crystal  space group  method  remark  top zone-centre optical mode [1/cm]
In$_{3}$AlN$_{3}$Sb  Cm, no. 8  r2SCAN  without LO-TO splitting  630